With DFT (r2SCAN), we obtain for MnZnB [Cmcm, orthorhombic] a 3d-projected electron count per Mn site in the occupied bands of 5.8, a normalized first moment of the occupied Mn 3d projected density of states about E_F of -2.78 eV, a 3d-projected electron count per Zn site in the occupied bands of 9.9, a normalized first moment of the occupied Zn 3d projected density of states about E_F of -7.96 eV, a 2p-projected electron count per B site in the occupied bands of 2.9 and a normalized first moment of the occupied B 2p projected density of states about E_F of -5.18 eV. Calculations on Rb2BaMo2O8 [R-3m, rhombohedral] with DFT (r2SCAN) yield a 2p-projected electron count per O site in the occupied bands of 4.9 and a band center ε_2p − E_VBM of occupied O states of -1.32 eV. Calculations on SrLaCuGaO5 [Cm, monoclinic] with r²SCAN+U yield a 4s-projected electron count per Ga site in the occupied bands of 0.5, a band center ε_4s − E_VBM of occupied Ga states of -6.21 eV, a 4p-projected electron count per Ga site in the occupied bands of 0.8, a band center ε_4p − E_VBM of occupied Ga states of -3.90 eV, a 2p-projected electron count per O site in the occupied bands of 5.0 and a band center ε_2p − E_VBM of occupied O states of -2.78 eV. With DFT (r2SCAN), we obtain for CaY6S8 [Fm-3m, cubic] a 4d-projected electron count per Y site in the occupied bands of 2.1, a 3p-projected electron count per S site in the occupied bands of 4.8 and a normalized first moment of the occupied S 3p projected density of states about E_F of -4.84 eV.